Formula & Case & Functional & Result \\
\hline
product adduct in the gas-phase ligand-exchange reaction of InH2(CH3) with BH3 to give InH3 and BH2CH3 & singlet & ωB97X-D3(BJ) & In-C internuclear distance for the bond broken in going from reactants to products 3.48 Å; MBO of the In–C bond that breaks in the reaction 0.00; B-H internuclear distance for the bond broken in going from reactants to products 3.47 Å; MBO of the B–H bond that breaks in the reaction 0.00; In–H distance (bond formed in the reaction) 1.70 Å; In-H Mayer bond order (bond formed by the reaction) 0.96 \\
TS of the ligand exchange InH(CH3)2(g) + SiH4(g) → InH2(CH3)(g) + SiH3CH3(g) & singlet path & ωB97X-D3(BJ) & interatomic distance R(In-C) of the cleaving bond 2.37 Å; bond order (Mayer) of the In–C bond undergoing cleavage 0.44; interatomic distance R(Si-H) of the cleaving bond 1.69 Å; bond order (Mayer) of the Si–H bond undergoing cleavage 0.51; length of the forming In–H bond 1.85 Å; Mayer bond index for the forming In-H bond 0.40 \\